When cyclo[C(CH2)CCCCHCH]* on Ru(10-15) is calculated with rev-vdW-DF2, the d_min(C–Ru), adsorbate C to surface Ru is 2.06 Å and the longest C-C bond length in the adsorbate is 1.49 Å.